DFT results

| crystal | space group | case | method | conductivity effective mass m$_{c}$* at an electron concentration of 10¹⁸ cm⁻³ and 300 K [mₑ] | N$_{v}$*K* at room temperature and an electron density of 10¹⁸/cm³ | power factor S²σ at optimal electron doping at room temperature for a relaxation time of 10 fs [μW/(cm K²)] | maximum n-type power factor along the best axis at room temperature (τ = 10 fs) [μW/(cm K²)] | hole conductivity effective mass at p = 10¹⁸ cm⁻³ and 300 K [mₑ] | complexity factor N$_{v}$*K* at room temperature for hole doping of 10¹⁸ cm⁻³ |
|---|---|---|---|---|---|---|---|---|---|
| cubic antiperovskite Ca3GeO | Pm-3m | temperature: 300, doping: 18 | r²SCAN | 0.12 | 3.4 | 4.6 | 4.6 | 0.11 | 5.0 |